Calculated properties

## the reaction Rh(EtCp)(cod)* → Rh(cyclo[C(CHCH3)CHCHCHCH])(cod)* + H* on Rh(111) precovered with 5.7 CO per nm², 1.57 nm² cell, cod: 1,5-cyclooctadiene
harmonic transition-state theory on RPBE//rev-vdW-DF2 results
remark: may be too fast, as any rise to the separated fragments isn't counted
log10 of the forward rate coefficient in s⁻¹ at 200 °C: 8.1
log10 of the forward rate coefficient in s⁻¹ at 300 °C: 8.9
log10 of the forward rate coefficient in s⁻¹ at 400 °C: 9.5

## carbon-doped oxide (SiCOH) with one CH3 per Si (amorphous Si₂₂C₂₂O₃₃H₆₆ model), reaction Si-CH3 + CH3OH → Si-OCH3 + CH4 of one molecule with one Si-CH3 bond, scissile bond of 1.85 Å chosen to give a low-energy transition structure, attacked Si center bearing 2 O and 2 C, departing C bearing 3 H and 1 Si, angled 111°, 111° and 112° from that bond
r2SCAN on r2SCAN+rVV10 geometries results
remark: barely checked against measurements; the glass is a bond-switching model; probably about 0.2 eV too low, to judge by coupled cluster on molecules
ETS (vs. free gas + empty glass): 1.77 eV
activation energy relative to the molecule's lowest-energy state next to the bond: 1.82 eV

## Ge(001)-(2×1)-Cl surface, reaction GeCl2(g) + Cl* → GeCl3* (insertion in a surface bond) at a surface Ge atom, 2.56 nm² simulation cell
RPBE//r2SCAN+rVV10 results
remark: not checked against measurements
reactant adsorption energy (negative if bound): 0.16 eV
reaction energy with the separated reactants as the zero of energy, to the product: 0.51 eV

## a-InGaZnO (In:Ga:Zn = 2:1:3), O atom (bonded to 2 In and 1 Zn; 3.58 Å from the defect) at an O vacancy (charge 0; the missing O was bonded to 2 In, 1 Ga and 1 Zn; nearest metals In at 1.7 Å, Zn at 1.9 Å, Ga at 2.1 Å, In at 2.7 Å and Zn at 3.7 Å)
r2SCAN results
remark: not checked against measurements; a learned potential made the glass; with the core hole its sign may differ
initial-state oxygen 1s core-electron binding energy minus its mean value in the film without defects: 0.37 eV
initial-state ΔBE(O 1s) vs. the same atom without the defect: 0.12 eV

## Ti replacing Si at the coincidence interface between Si-terminated CoSi₂(111) and Si-terminated 3C-SiC(111), areal solute density 1/1.10 nm⁻², commensurate 9:13 surface cells, θ = 13.9°, ε(SiC) = 1.5%, 1.5%
r2SCAN results
remark: not checked against measurements; an idealized interface, with no sites tried inside the SiC
ΔE_seg for the lowest-energy segregation site, bulk CoSi₂ substitutional reference (negative = attractive): -0.67 eV

## surface step SiH₄* + F* → SiH₃* + HF* on the Si-terminated (112) surface of tetragonal WSi₂ with 16.9 pre-adsorbed F per nm², periodic surface cell of 1.24 square nanometres
optB88-vdW//rev-vdW-DF2 results
remark: the same calculation in rev-vdW-DF2 missed its lab check on clean surfaces' barriers; the surface itself rearranges; the layer rearranges into a lower form than its reference; the layer has a lower arrangement that the search missed; the layer rearranges into a higher form than its reference, and a lower one may exist; may include a further rebuilding of the surface
reaction barrier referenced to the separately adsorbed reactants: 2.55 eV

## Si impurity at the coincidence interface of (111)-oriented Rh and (0001)-oriented Ti, solute substituted into the most open Rh site, one per 1.00 nm², 16:13 surface cells matched, rotation angle 13.9°, Ti strains 1.6% and 1.6%
r2SCAN results
remark: not checked against measurements; an idealized interface, with no sites tried inside the Ti; a lower structure may exist
segregation energy from substitutional solution in bulk rhodium (negative when the solute is bound): 0.53 eV

## polar orthorhombic (Pca21) Hf0.5Zr0.5O2 with Y on 9.38% of the cation sites and V on 9.38% of the cation sites, stress-free, one quasi-random Hf13Zr13Y3V3O64 cell
r2SCAN results
remark: the polar phase is strongly distorted
tr(ε^S)/3 (static, relative): 31.9
low-frequency dielectric constant along [100], the long axis, at constant strain: 23.9
εb at fixed strain (static): 33.4
static dielectric constant along the polar c axis at fixed strain: 38.4

## reaction Sc(cyclo[C(CH2)CHCHCHCH])(MeCp)2* → Sc(MeCp)2* + cyclo[C(CH2)CHCHCHCH]* on Sc/Si-terminated ScSi(010) (axes c < a < b)
r2SCAN+rVV10//rev-vdW-DF2 results
remark: this method puts whole depositions too far uphill; an adsorbate's ring lies on the surface, and has nearly left its metal
energy of reaction with all species adsorbed separately: -0.29 eV

## w-AlN, Si(Al)-Ga(Al) associate, most stable configuration of each charge state
HSE06 results
remark: not checked against measurements
charge-state -1 relaxation volume, Fermi level pinned to the valence band edge: 6.2 Å^3
relaxation volume in charge state -1 with the Fermi level at the conduction band minimum: -0.8 Å^3
gradient of formation energy against tensile biaxial strain, (001) plane, charge -1, p-type limit (EF at VBM): -129 meV/%
strain derivative of the defect formation energy for uniaxial stress along [100] (tensile strain positive), charge state -1, EF at the VBM, minimum over defect orientations: -50 meV/%
upper limit over orientations of the formation energy vs. tensile strain slope, uniaxial stress along [100], charge -1, Fermi energy at the valence band edge: -39 meV/%

## Mo in Im3̄m, cubic, Mn_Mo-H_i pair, 108-site cell, d_pair = 3.62 Å, 1 host neighbor in common, CN(H–Mo) = 4
r2SCAN results
relaxation volume change ΔV_rel on pairing: 0.1 Å^3
maximum host-atom displacement: 0.09 Å
partial charge on manganese from Bader analysis: 0.27 e
minimum Mn-Mo distance: 2.73 Å
displacement of Mn from the ideal lattice site: 0.02 Å
partial charge on hydrogen from Bader analysis: -0.53 e

## orthorhombic Hf0.5Zr0.5O2(100) on amorphous SiO2, Hf atom (bonded to 1 H at 1.90 Å and 7 O at 2.02 to 2.54 Å; bonded to the added H; 0.8 Å into the orthorhombic Hf0.5Zr0.5O2 from the interface) at an O vacancy with added 2 H (charge 0; 0.9 Å into the orthorhombic Hf0.5Zr0.5O2 from the interface) in a stack
HSE06 results
remark: one small model of the interface; the alloy is an ordered stand-in
q_IAO(Hf) in the ground state: 1.58 e

## zinc-blende GaSb in F-43m, Hf on Ga's site, charge +1, no free-carrier scattering, 1e20 defects/cm³
r2SCAN + T-matrix and Boltzmann transport results
remark: this method missed its lab check on dopants that give free carriers; the defect's scattering is probably a little low
κ_lat(200 K): 19.8 W/m·K
κ_lat(400 K): 11.9 W/m·K
κ_lat(600 K): 8.56 W/m·K

## 4H-SiC in P6₃mc, hexagonal, point defect Be(Si), 4H polytype, charge 0, spin 1, on the hexagonal site of Si, about Cs symmetry, nucleus: Si with 4 C at 1.87 to 1.90 Å, 1.87 Å from the atom with the most spin, mean of 2 alike, the higher in isotropic coupling's size of 2 such
HSE06 results
remark: the isotropic part lacks core polarization
isotropic ²⁹Si hyperfine parameter A_iso: 13.0 MHz
A_dip(²⁹Si) (A∥ = A_iso + 2A_dip): -1.03 MHz

## bond-cleaving attack of HF, accompanied by HCl, on the Si–N bond of the Si3N4 cluster model Si(NHSiH₃)₂(NH₂)-NHSiH₃ in water, associative mechanism, 3 additional explicit waters, preformed etchant complex at 1 mol/L
LC-ωPBE-D3(BJ)/SMD//B3LYP-D4 results
remark: this method missed its lab check; the change with temperature is unreliable; ωB97M-V's Si-N barriers are far below those from measured etch rates
base-10 logarithm of the per-bond Eyring rate in s⁻¹ at 80 °C and a pre-associated etchant concentration of 1 mol L⁻¹: 8.9

## Re cluster of 2 atoms on the hydroxylated α-Al₂O₃(0001) surface, with 15.3 bridging OH per nm², most stable configuration found, no reaction with the surface
PBEsol results
remark: the same calculation in r2SCAN+rVV10 missed its lab check; may include a change of the surface itself; the flat form isn't level
Eb/n relative to isolated adatoms (positive = attractive): 2.41 eV
adatom detachment energy (one atom, final state an isolated adatom): 4.83 eV
formation energy per metal atom (reference: bulk metal): 5.71 eV
Eb/n relative to isolated gas-phase atoms (positive = bound): 3.08 eV

## clean (1̄11) facet of m-ZrO₂, band of the Mo-O stretch of O bonded to Mo and Zr (the higher in wavenumber of 2 such; one mode per cell) at the reacting site after the step MoO2Cl2 → MoO2Cl* + Cl*, slab model with a cell area of 1.3 nm²
r2SCAN+rVV10 results
remark: not checked against measurements; the product may have lower forms
absolute IR intensity A per cell (E-field perpendicular to the surface): 11 km/mol

## cubic La2O3 in Ia-3, P on La's site, on the 8a site with 6 O neighbours at a mean 2.45 Å
DD-RSH-CAM results
dNN(P–O) at q = +2: 1.52 Å
displacement of P from the lattice site in charge state +2: 0.88 Å
dNN(P–O) at q = 0: 1.61 Å
displacement of P from the lattice site in charge state 0: 0.81 Å

## gaseous HfCl4(AsH3), name: (arsine)tetrachlorohafnium
binary-encounter-Bethe (BEB) theory on G0W0 levels//ωB97X-D3(BJ) results
remark: not checked against measurements
electron-impact TICS at 12 eV: 0.311 Å²
electron-impact TICS at 15 eV: 3.39 Å²
electron-impact TICS at 20 eV: 9.38 Å²
electron-impact TICS at 30 eV: 16.9 Å²
electron-impact TICS at 50 eV: 22.2 Å²
electron-impact TICS at 70 eV: 22.9 Å²

## amorphous In-Ga-O with In:Ga = 1:1, Ga atom (bonded to 4 O and 1 H; to 5 O without the defect; 2.07 Å from the defect) at an O vacancy holding one H (charge +1; as H on metal; the missing O was bonded to 2 In and 2 Ga; nearest metals Ga at 2.1 Å, In at 2.2 Å, Ga at 2.4 Å, In at 2.9 Å and In at 3.4 Å)
r2SCAN results
remark: such values missed their lab check; a learned potential made the glass; the structure isn't a minimum in HSE06
⁷¹Ga NMR quadrupolar coupling parameter C_Q: 17.4 MHz
EFG asymmetry parameter η: 0.38

## Rh substituting for one Si atom in the top layer of the Co/Si-terminated CoSi(100) surface
RPBE on rescaled rev-vdW-DF2 geometries results
remark: the same calculation in rev-vdW-DF2 missed its lab check on pure metals
segregation energy relative to the equivalent site 4.4 Å below the surface (negative if this site is favored): -0.55 eV

## W in Pm-3n, dissolved V
RPBE on r2SCAN geometries results
remark: the same calculation in r2SCAN missed its lab check on differences between solutes
Q_vac (equilibrium, from the most stable site): 6.18 eV

## reaction Rh(Cp)* → Rh(cyclo[CCHCHCHCH])* + H* on Si-terminated MnP-type RhSi(011) (axes b < a < c) precovered with 15.2 Si per nm², periodic surface cell of 1.58 square nanometres
r2SCAN+rVV10//rev-vdW-DF2 results
remark: this method puts whole depositions too far uphill; the surface itself rearranges; an adsorbed state may be short-lived
energy of reaction with all species adsorbed separately: -0.93 eV

## bare MgO(100), B atom (bonded to 3 F, and to O of the surface) of intact adsorbed BF3, coverage 0.71 per nm²
r2SCAN ΔSCF on r2SCAN+rVV10 geometries results
remark: not checked against measurements
boron 1s core-electron binding energy shift (ΔCEBE) from B bonded to 3 F in gaseous BF₃: -4.15 eV
initial-state component of the B 1s binding energy shift with respect to B coordinated by 3 F atoms in gaseous BF₃: -1.85 eV
electronic relaxation part of the boron 1s XPS shift, referenced to B attached to 3 F in BF₃ vapour: -2.30 eV

## Al(CH₃)₂Cl₂* + RuCl₃* -> Ru(CH₃)Cl₃* + Al(CH₃)Cl₂* on Al/Ru-terminated RuAl (110)
r2SCAN+rVV10//rev-vdW-DF2 results
remark: this method puts whole depositions too far uphill; a bond is so stretched that an adsorbate may be little more than its pieces; the slab's lower magnetic state isn't used
energy of reaction with all species adsorbed separately: -1.04 eV

## Co in P63/mmc, F migration by the interstitial mechanism, ferromagnetic
r2SCAN + harmonic transition-state theory on rescaled RPBE geometries and vibrations results
remark: not checked against measurements; this functional tends to overestimate metals' moments; most of the impurity would be trapped at vacancies, so a measured diffusivity would be lower
log₁₀ D (D in m²/s) at 100 °C: -12.1
log₁₀ D (D in m²/s) at 400 °C: -9.7
log₁₀ D (D in m²/s) at 800 °C: -8.6
Arrhenius activation energy Ea of diffusion at 400 °C: 0.40 eV
log₁₀ of the diffusivity prefactor in m²/s at 400 °C: -6.7

## combined attack of H₃PO₄(aq) and H₃O⁺(aq) that cleaves the Si–N bond in silicon nitride modeled as the cluster Si(NH₂)F₂-NHSiH₃, associative mechanism, 3 additional explicit waters, preformed etchant complex at 1 mol/L
LC-ωPBE-D3(BJ)/SMD//B3LYP-D4 results
remark: this method missed its lab check; probably overstates the barrier, as another protonated group would leave first; ωB97M-V's Si-N barriers are far below those from measured etch rates
activation free energy at 25 °C (largest rise from the reactants or any earlier minimum): 58.6 kJ/mol
base-10 logarithm of the per-bond Eyring rate in s⁻¹ at 25 °C and a pre-associated etchant concentration of 1 mol L⁻¹: 2.5

## hydroxyl-terminated beta-Ga₂O₃ (010) surface carrying 5.8 OH/nm² at terminal sites and 5.8 OH/nm² at bridging sites, surface Ga atom (bonded to 5 O, and to O of the adsorbate; 1.7 Å below the adsorbate-free surface's top heavy atom) beside reacted HCOOH (split into CHO2 (on Ga) and H (on O)), at a coverage of 0.73/nm²
PBEsol ΔSCF on r2SCAN+rVV10 geometries results
remark: its lab check passed, but had no case like this; other products may be lower
Ga 2p3/2 BE shift from the substrate signal: 0.00 eV

## AcBbA BcCaB-stacked bilayer In₂S₃ (α-In₂Se₃ structure) with the tetrahedral sides facing each other, at 1 GPa vertical pressure, sites listed from the bottom up, capitals for anions
rev-vdW-DF2 with spin-orbit coupling results
remark: not checked against measurements; a layer's own planes slip at some shifts, so it may keep its form only by symmetry
change in average atomic-site electrostatic potential from the bottom layer to the top layer: 12.9 mV

## I in place of one Ni atom 3.3 Å below the Ni/Si-terminated NiSi(010) surface, axes b < a < c
rev-vdW-DF2 results
remark: this method missed its lab check on pure metals; metastable, as a structure with a displaced host atom lies over 1 eV lower; reference state: metastable, as a structure with a displaced host atom lies lower
segregation energy relative to the equivalent site 5.0 Å below the surface (negative if this site is favored): -0.32 eV

## F-substituted β-Si₃N₄(0001) (rearranged, initially clean, 1.3 N replaced per nm², 3 F per replaced N), in-plane supercell area: 1.50 nm2
r2SCAN+rVV10 results
remark: a rebuilt layer, which a real surface needn't reach
broken backbonds per supercell: 5

## surface decomposition of CH₃CH(CH₃)NH* to CH₃CH(CH₃)N* + H* on the Al termination of Ni₂Al₃(101̄1)
rev-vdW-DF2 results
remark: not checked against measurements
energy of reaction with all species adsorbed separately: -0.03 eV